First-principles data

Formula  Symmetry  Case  Method  Remark  Result
Mo-substitutional Co in freestanding ML 2H-MoSe2  -  -  hybrid DFT (HSE06)  such sites, shapes and spins missed their lab check  Bader charge on Co (q = -2) 0.82 e
polar orthorhombic ZrO2  -  cobalt interstitial (Co_i)  DFT (r2SCAN)  -  Bader charge on Co for defect charge state q = +4 1.52 e; Bader charge on Co for defect charge state q = +3 1.35 e; Bader charge on Co for defect charge state q = +1 0.83 e; Bader charge on Co for defect charge state q = 0 0.51 e; Bader charge on Co for defect charge state q = -1 0.15 e
alpha-Al2O3  -  cobalt-on-aluminum substitution (Co_Al)  DFT (r2SCAN)  -  Bader charge on Co for defect charge state q = +2 1.76 e; Bader charge on Co for defect charge state q = +1 1.69 e; Bader charge on Co for defect charge state q = 0 1.49 e; Bader charge on Co for defect charge state q = -1 1.34 e; Bader charge on Co for defect charge state q = -2 0.75 e
GaP  -  cobalt interstitial (Co_i)  DFT (r2SCAN)  -  Bader charge on Co for defect charge state q = +1 0.47 e; Bader charge on Co for defect charge state q = 0 0.14 e; Bader charge on Co for defect charge state q = -1 -0.03 e
(10-14) CoCl2 surface  -  top Co atom (originally bonded to 5 Cl) carrying 1 acac (the surface has 1 Cl fewer), lateral cell area of 1.49 nm²  r2SCAN+rVV10  -  Co Bader charge 1.25 e; total Bader charge of the ligands -0.63 e; Co atom outward displacement 0.10 Å; shortest bond distance from the Co atom to the surface 2.33 Å; number of bonds still linking the Co atom to the surface 4
cubic perovskite SrTiO3  -  cobalt-on-titanium substitution (Co_Ti)  DFT (r2SCAN)  -  Bader charge on Co for defect charge state q = +2 1.82 e; Bader charge on Co for defect charge state q = +1 1.77 e; Bader charge on Co for defect charge state q = 0 1.69 e; Bader charge on Co for defect charge state q = -1 1.52 e; Bader charge on Co for defect charge state q = -2 1.42 e; Bader charge on Co for defect charge state q = -3 1.24 e
alpha-AlF3  -  cobalt interstitial (Co_i)  DFT (r2SCAN)  -  Bader charge on Co for defect charge state q = +2 1.55 e; Bader charge on Co for defect charge state q = +1 0.86 e; Bader charge on Co for defect charge state q = -1 -0.43 e; Bader charge on Co for defect charge state q = -2 -1.03 e
interstitial cobalt within the layer of free-standing single-layer 2H-MoTe2  -  -  hybrid DFT (HSE06)  such sites, shapes and spins missed their lab check  Bader charge on Co (q = -2) 0.01 e
ZnTe  -  cobalt-on-zinc substitution (Co_Zn)  r2SCAN+rVV10  -  Bader charge on Co for defect charge state q = 0 0.59 e; Bader charge on Co for defect charge state q = -1 0.35 e
4H-SiC  -  cobalt-on-silicon substitution (Co_Si), lattice site of multiplicity 2 and Wyckoff letter b, bonded to 4 C, bond lengths averaging 1.89 Å  DFT (r2SCAN)  this charge state isn't settled  Bader charge on Co for defect charge state q = -1 0.86 e
adatom on Co(0001)  -  added Co atom (originally bonded to 3 Co) carrying 2 Cl and 1 PMe3, lateral cell area of 1.31 nm²  r2SCAN+rVV10  a state may be metastable  Co Bader charge 0.43 e; total Bader charge of the ligands -1.02 e; Co atom outward displacement 0.13 Å; shortest bond distance from the Co atom to the surface 2.27 Å; number of bonds still linking the Co atom to the surface 3
ordered Ge0.25Si0.75  P-4m2  cobalt-on-silicon substitution (Co_Si), ordered alloy, 1c site with 4 Si nearest neighbors at an average distance of 2.36 Å  DFT (r2SCAN)  may be far off, from a poor partition  Bader charge on Co for defect charge state q = +1 -0.68 e; Bader charge on Co for defect charge state q = 0 -0.57 e
2H-WS2  P63/mmc  Co on W's site  r2SCAN+rVV10  -  Bader charge on Co for defect charge state q = -2 0.91 e
monoclinic HfO2  P21/c  Co on Hf's site  DFT (r2SCAN)  -  Bader charge on Co for defect charge state q = +1 1.75 e; Bader charge on Co for defect charge state q = -1 1.68 e; Bader charge on Co for defect charge state q = -2 1.40 e; Bader charge on Co for defect charge state q = -3 0.94 e
orthorhombic Ta3N5  -  cobalt interstitial (Co_i)  DFT (r2SCAN)  -  Bader charge on Co for defect charge state q = +4 1.17 e; Bader charge on Co for defect charge state q = +3 1.09 e; Bader charge on Co for defect charge state q = +1 0.75 e; Bader charge on Co for defect charge state q = 0 0.56 e
ordered In0.75Al0.25As  P-43m  cobalt interstitial (Co_i), alloy with an ordered atomic arrangement  r2SCAN+rVV10  -  Bader charge on Co for defect charge state q = +2 0.56 e; Bader charge on Co for defect charge state q = +1 0.29 e